Crystal & Functional & Remark & Result \\
\hline
Re (hcp) bicrystal with a (30-31) symmetric tilt boundary, rotation axis [1-210] & RPBE & the same calculation in r2SCAN missed its lab check; may depend on the cell's size & grain boundary energy 1.462 J/m2 \\
Σ3 (110) twist grain boundary in bcc Fe & RPBE & the same calculation in r2SCAN missed its lab check & grain boundary energy 0.458 J/m2 \\
the asymmetric 44.4° grain boundary (1 -11 5)/(-1 -1 1) (Σ21) in CsCl-type RuAl & RPBE & not checked against measurements & grain boundary energy 1.61 J/m2 \\
[110]-axis ATGB with a 55.9° tilt angle and (-1 1 11)/(-7 7 5) boundary planes in CsCl-structure NiAl & r2SCAN & not checked against measurements & grain boundary energy 1.08 J/m2 \\
Σ13(510)[001] symmetric tilt GB in fcc Ir & r2SCAN & this method missed its lab check & grain boundary energy 1.893 J/m2; area-normalized excess volume 0.39 Å \\
Σ29 symmetric tilt GB with boundary plane (730) and rotation axis [001] in face-centred cubic Cu & PBEsol & the same calculation in r2SCAN missed its lab check & grain boundary energy 1.134 J/m2 \\
Σ11 (77-1)/(-5-57)[1-10] asymmetric tilt grain boundary in diamond-cubic C & HSE06 & not checked against measurements; a lower structure may exist & grain boundary energy 3.458 J/m2 \\
Σ33 (225)[1-10] symmetric tilt grain boundary in rock-salt TiN & PBEsol & not checked against measurements & grain boundary energy 2.926 J/m2 \\
Σ9 (114)[1-10] symmetric tilt grain boundary in fluorite NiSi2 & RPBE & not checked against measurements; a lower structure may exist; may depend on the cell's size & grain boundary energy 0.716 J/m2 \\
the Σ9 (114)[1-10] symmetric tilt grain boundary in rock-salt TaC & PBEsol & not checked against measurements & grain boundary energy 2.144 J/m2 \\
Ru (hcp) bicrystal with a (22-47) symmetric tilt boundary, rotation axis [1-100] & RPBE & the same calculation in r2SCAN missed its lab check & grain boundary energy 1.931 J/m2 \\
Σ83 (119)/[1-10] symmetrical tilt grain boundary of face-centered cubic Ag & RPBE & the same calculation in r2SCAN missed its lab check; a lower structure may exist; may depend on the cell's size & grain boundary energy 0.336 J/m2 \\
Σ77 (645)[11-2] symmetric tilt grain boundary in bcc W & PBEsol & the same calculation in r2SCAN missed its lab check & grain boundary energy 2.594 J/m2 \\
the (501)[010] symmetric tilt grain boundary in θ-CuAl2 & r2SCAN & not checked against measurements; may include another fault beside the boundary & grain boundary energy 0.431 J/m2; area-normalized excess volume -0.05 Å \\
Σ3(55-4)/(-1-18)[1-10] asymmetric tilt boundary of body-centered cubic tantalum & RPBE & the same calculation in r2SCAN missed its lab check & grain boundary energy 0.664 J/m2 \\
the Σ13 (510)[001] symmetric tilt grain boundary in fluorite CoSi2 & RPBE & not checked against measurements; may include another fault beside the boundary; a lower structure may exist; may depend on the cell's size & grain boundary energy 1.057 J/m2 \\